Calculated properties

According to transition-state theory on rev-vdW-DF2//r2SCAN+rVV10 (no better than guessing on published processes), the initial uptake of tetrakis(dimethylamido)molybdenum after the inhibitor aniline (100 Pa; a layer with a one-molecule gap in each cell wherever it stays) on clean Mo(110) surface versus an a-SiO₂ surface with 4.1 OH groups per nm² (partial pressure of the precursor: 10 Pa) (remark: this method missed its lab check on sticking probabilities; first steps on ideal surfaces, not a film's selectivity; one patch of a glass that a learned potential made; the slab has a lower form; this approach missed its lab check on selectivity; uptake on Mo(110) may be too high; uptake on SiO2 may be too high) has a log10 of the uptake rate ratio of Mo(110) to SiO₂ at 150 °C of -2.6, a log10 of the uptake rate ratio of Mo(110) to SiO₂ at 250 °C of -3.9 and a log10 of the uptake rate ratio of Mo(110) to SiO₂ at 350 °C of -4.7. According to r2SCAN+rVV10, single Ga atom on freestanding 1T-HfS₂ monolayer with two S vacancies at nearest sites on opposite faces (at the top of the penetration barrier) (remark: the spin state depends on the k-mesh) has a local magnetic moment on the Ga atom from Hirshfeld partitioning of 0.01 μB and a spin moment of the whole cell (N↑ − N↓) of 1 μB. At the r2SCAN+rVV10//rev-vdW-DF2 level, NiF₂/NiSi(111) with mixed Ni/Si termination (remark: the same calculation in rev-vdW-DF2 missed its lab check; some starts fell apart, so it may be short-lived) shows a binding energy to the surface (negative if bound) of -4.37 eV and a formation energy, ΔE_form, using solid Ni, HF gas and H₂ gas as references of -2.16 eV. According to B2GP-PLYP-D3(BJ)//ωB97X-D3(BJ), the reaction MoHCl₂(g) + e⁻ → MoCl₂(g) + H⁻(g) (remark: not checked against measurements) has a 0 K thermochemical threshold energy of 1.91 eV. According to PBEsol + Boltzmann transport with a constant mean free path, LuNiBC (No. 129) (r2SCAN-relaxed structure) (remark: the same calculation in r2SCAN missed its lab check; a component's sign depends on the scattering that is assumed) has a 295 K ordinary Hall coeff. (low field, B along a, − for electrons, + for holes) of -6.01 ×10⁻¹⁰ m³/C, a low-field ordinary Hall coeff. (295 K, B ∥ c, n-type negative) of 2.04 ×10⁻¹⁰ m³/C and an ordinary ⟨RH⟩ (295 K, B → 0, orientation average) of -3.33 ×10⁻¹⁰ m³/C. At the LAK on r2SCAN geometries level, an O atom (bonded to 2 In and 2 Zn; 3.47 Å from the defect) at interstitial H (charge -1; as H on metal; nearest metals In at 1.9 Å, In at 1.9 Å, In at 3.1 Å, Zn at 3.1 Å and Zn at 3.2 Å) in amorphous oxide of In and Zn in the atomic ratio 1:2 (remark: such values missed their lab check; a learned potential made the glass; usually not the lowest form at this charge) shows a ¹⁷O quadrupole coupling constant (C_Q) of -0.87 MHz. According to DD-PBE0 on HSE06 geometries, an O-site vacancy (VO) in wurtzite ZnO (charge +1, spin 1/2, about C3v symmetry, nucleus: Zn with 4 O at 1.96 to 2.00 Å, 3.17 Å from the atom with the most spin, mean of 6 alike) (remark: this charge is never the stable one) has a ⁶⁷Zn quadrupolar coupling constant CQ of 4.37 MHz and a N↑ − N↓ in the atom's Voronoi cell of 0.002 electrons. According to ωB97M-V//ωB97X-D3(BJ), the gas-phase dissociation WO(NMe2) → WO + NMe2 (remark: not checked against measurements; a ground state's spin is unsure) has a D_0 of 3.42 eV. According to optB88-vdW//rev-vdW-DF2, CH₃CH₂C on Al-terminated Al₃Ti(110) (remark: the same calculation in rev-vdW-DF2 missed its lab check) has a formation energy w.r.t. CH₄(g) + H₂(g) of 2.34 eV. At the PBE0-D3(BJ)//ωB97X-D3(BJ) level, gaseous Rh(iPr-amd) (name: (N,N'-diisopropylacetamidinato)rhodium) (remark: a ground state's spin is unsure) shows an E(triplet) − E(singlet) of 0.03 eV. According to rev-vdW-DF2, the reaction SiClCH3* → SiCH3* + Cl* on Si-terminated Mo3Si(110) (remark: this method missed its lab check) has an activation energy from the adsorbed reactant of 0.31 eV. At the LAK on r2SCAN geometries level, an O atom (bonded to 1 In, 1 Ga and 2 Zn; 2.84 Å from the defect) at an O vacancy holding one H (charge +1; as H on metal; the missing O was bonded to 1 Ga and 2 Zn; nearest metals Ga at 1.8 Å, Zn at 2.0 Å, Zn at 2.5 Å, Zn at 3.5 Å and Zn at 3.7 Å) in amorphous indium gallium zinc oxide with an atomic ratio of In:Ga:Zn = 1:1:2 (remark: such values missed their lab check; a learned potential made the glass) shows a ¹⁷O quadrupole coupling constant (C_Q) of -2.92 MHz. At the r2SCAN+rVV10 level, the reaction OH* + H2 → H* + H2O on model ruthenium native oxide, disordered RuO₂ on Ru(0001), OH density 3.8 per nm² (in-plane cell area 1.57 nm²) (remark: one patch of a glass that a learned potential made) shows a length of the Ru-H bond created by the reaction, measured in the product of 1.59 Å. According to rev-vdW-DF2//PBE0-D3(BJ), the gas-phase reaction CH2CHNH2 → C2H2 + NH3 (remark: not checked against measurements) has a ΔrH(298 K) of 152.3 kJ mol⁻¹. According to r2SCAN+rVV10//rev-vdW-DF2, the reaction SiCl₃N(CH₃)₂* → N(CH₃)₂* + SiCl₃* on Si-terminated PtSi(011) (axes b < a < c) (remark: the same calculation in rev-vdW-DF2 missed its lab check) has an activation energy from the adsorbed reactant of 0.68 eV and a TS energy vs. gas-phase reactant of -0.45 eV. At the RPBE//rev-vdW-DF2 level, the elementary step COH* → OH* + C* on CoSi(100) with mixed Co/Si termination (remark: not checked against measurements; the surface itself rearranges) shows a ΔE of reaction with adsorbates at infinite separation of -0.13 eV.